Computed values

compound & symmetry & system & theory & remark & result \\
\hline
HfW3N2 & P4mm & C substituting for N (next to 4 Hf and 2 W), 1 in 8 & PBEsol & - & density of states within about 0.4 eV of the Fermi level 0.352 states/eV per atom \\
MoCr4 & I4/m & neutral Mo vacancy, 25-atom cell & r2SCAN+SOC & doubtful: the average over energy may be far from the value at the Fermi level itself, and can even change the other way & density of states within about 0.4 eV of the Fermi level 0.744 states/eV per atom \\
GaYLa$_2$N & P4/mmm, tetragonal & - & LAK & - & density of states within about 0.4 eV of the Fermi level 0.451 states/eV per atom \\
GaCu$_6$O$_8$ & I4/mmm, tetragonal & cobalt dopant on a copper site, on 1 of 12 sublattice sites & HSE06 & doubtful: the cell isn't fully relaxed & density of states within about 0.4 eV of the Fermi level 0.002 states/eV per atom; net spin moment of the cell 4 μB; largest spin moment on one atom 1.750 μB \\
MoBaSbO$_6$ & P312, trigonal & neutral barium self-interstitial, supercell size: 27 atoms & PBEsol & - & density of states within about 0.4 eV of the Fermi level 0.205 states/eV per atom \\
L21 SnCo$_2$Mn & - & antimony dopant on a manganese site, on 1 of 8 sublattice sites & BEEF-vdW & - & density of states within about 0.4 eV of the Fermi level 0.371 states/eV per atom; spin polarisation near the Fermi level 47.45 %; net spin moment of the cell 38.09 μB; largest spin moment on one atom 3.284 μB \\
IrNiCuS$_4$ & Imma, orthorhombic & - & HSEsol & doubtful: the average over energy may be far from the value at the Fermi level itself, and can even change the other way & density of states within about 0.4 eV of the Fermi level 0.213 states/eV per atom \\
In$_3$AuPd$_{12}$ & P4/mmm, tetragonal & zinc dopant on an indium site (site 2 of 2), on 1 of 6 sublattice sites & BEEF-vdW & - & density of states within about 0.4 eV of the Fermi level 0.873 states/eV per atom \\
Hf$_2$Si & I4/mcm, tetragonal & nickel dopant on a hafnium site, with 6.25% nickel & PBEsol & - & density of states within about 0.4 eV of the Fermi level 0.604 states/eV per atom \\
NiNbTa & Fmmm, orthorhombic & platinum dopant on a nickel site, on 1 of 12 sublattice sites & PBEsol & - & density of states within about 0.4 eV of the Fermi level 0.969 states/eV per atom \\
MnPdP & P31m & neutral P vacancy (3-fold site), 27-atom cell & PBEsol & - & density of states within about 0.4 eV of the Fermi level 0.683 states/eV per atom; spin polarisation near the Fermi level -34.25 %; net spin moment of the cell 21.6 μB; largest spin moment on one atom 2.888 μB \\
Cu$_7$Ir & P4/mmm, tetragonal & neutral vacant copper site (site 2 of 4), supercell size: 32 atoms & r²SCAN & - & density of states within about 0.4 eV of the Fermi level 0.561 states/eV per atom \\